DD-r2SCAN run on HfZrO4 [Pc], Pt on Hf's site, net spin 1 μB at charge +1 and 0 μB at charge 0 finished: charge-state transition level (0/+) referenced to the VBM = 1.39 eV, charge-state transition level (0/+) under the CBM = 4.94 eV
DD-r2SCAN run on hexagonal La2O3 [P-3m1, #164], (V_La–F_O) defect complex, ground-state structure at each charge state q (remark: not checked against measurements) finished: charge-state transition level (4−/3−) referenced to the VBM = 5.83 eV, pressure coefficient of the (-3/-4) charge transition level with respect to the valence band edge = 22 meV/GPa, pressure coefficient of the (-3/-4) transition level relative to the conduction band, as depth below the CBM = -19 meV/GPa
DD-RSH-CAM run on h-BN [P63/mmc], interstitial P (remark: a lower state may be missing; this method missed its lab check) finished: charge-state transition level (2+/3+) referenced to the VBM = 1.11 eV, charge-state transition level (2+/3+) under the CBM = 5.62 eV, charge-state transition level (+/2+) referenced to the VBM = 1.37 eV, charge-state transition level (+/2+) under the CBM = 5.36 eV, charge-state transition level (0/+) referenced to the VBM = 2.56 eV, charge-state transition level (0/+) under the CBM = 4.17 eV
hybrid DFT (HSE06) run on zinc-blende CdS [F-43m], interstitial F (remark: a lower state may be missing; this method missed its lab check) finished: charge-state transition level (−/+) referenced to the VBM = 0.51 eV, charge-state transition level (−/+) under the CBM = 1.60 eV
DD-RSH-CAM run on monoclinic GaAl7N8 [Cm, #8], point defect Na_Ga, ordered alloy finished: charge-state transition level (2−/−) referenced to the VBM = 2.51 eV, charge-state transition level (2−/−) under the CBM = 3.48 eV
DD-RSH-CAM run on monoclinic HfO2 [P21/c], Si on O's site, on the 4e site with 3 Hf + 1 O neighbours at a mean 2.19 Å finished: charge-state transition level (2+/4+) referenced to the VBM = 4.07 eV, charge-state transition level (2+/4+) under the CBM = 2.71 eV, charge-state transition level (0/2+) referenced to the VBM = 5.08 eV, charge-state transition level (0/2+) under the CBM = 1.70 eV, charge-state transition level (2−/0) referenced to the VBM = 5.45 eV, charge-state transition level (2−/0) under the CBM = 1.33 eV
HISS run on wurtzite GaN [P63mc], Si on N's site, net spin 1 μB at charge +2 and 2 μB at charge +1, in a metastable form at charge +2 (remark: one charge is never the lowest (negative U); the same atoms are lower as another defect; this method missed its lab check) finished: charge-state transition level (+/2+) referenced to the VBM = 0.66 eV, charge-state transition level (+/2+) under the CBM = 3.39 eV; vs experiment: GaN (P63mc): defect level below the conduction band 29 meV (for Si, donor, from zero-field 1s-2p transition energy taken as 3/4 of binding energy, magneto-optical 1s-2p+ absorption)
hybrid DFT (HSE06) run on rutile SnO2, point defect Ba_Sn (remark: the host's gap may be too narrow) finished: charge-state transition level (0/2+) referenced to the VBM = 0.68 eV, charge-state transition level (0/2+) under the CBM = 2.18 eV, charge-state transition level (−/0) referenced to the VBM = 1.00 eV, charge-state transition level (−/0) under the CBM = 1.86 eV, charge-state transition level (2−/−) referenced to the VBM = 1.54 eV, charge-state transition level (2−/−) under the CBM = 1.33 eV
DFT (r2SCAN) run on amorphous indium gallium zinc oxide (In:Ga:Zn = 2:1:1 in atomic ratio) with interstitial oxygen, at a site where it rests at charge 0 as a peroxide ion, with O bonded to In at 2.25 Å, In at 2.38 Å, In at 2.43 Å, and O bonded to In at 2.27 Å, Ga at 2.34 Å, In at 2.47 Å (remark: a learned potential made the glass; not checked against measurements, and a related check on crystals missed; one site in one model; includes a lasting rearrangement of the glass) finished: charge-state transition level (2−/0) referenced to the VBM = 0.71 eV
hybrid DFT (HSE06) run on O on Cl's site in free-standing monolayer ZrNCl (β) (remark: such values missed their lab check) finished: charge-state transition level (−/+) referenced to the VBM = 0.86 eV, charge-state transition level (−/+) under the CBM = 2.03 eV, CTL (+1/-1) w.r.t. vacuum = -6.57 eV
hybrid DFT (HSE06) run on rhombohedral InSe, point defect Si_i (remark: a lower state may be missing; this method missed its lab check) finished: charge-state transition level (0/2+) referenced to the VBM = 0.74 eV, charge-state transition level (0/2+) under the CBM = 0.41 eV
hybrid DFT (HSE06) run on β-Ga2O3 [C2/m, #12], point defect C_O, at the 4i position with 3 Ga nearest neighbours at 1.87 Å on average (remark: the host's gap may be too narrow) finished: charge-state transition level (2+/4+) referenced to the VBM = 1.95 eV, charge-state transition level (2+/4+) under the CBM = 2.28 eV, charge-state transition level (0/2+) referenced to the VBM = 2.02 eV, charge-state transition level (0/2+) under the CBM = 2.20 eV, charge-state transition level (−/0) referenced to the VBM = 3.72 eV, charge-state transition level (−/0) under the CBM = 0.51 eV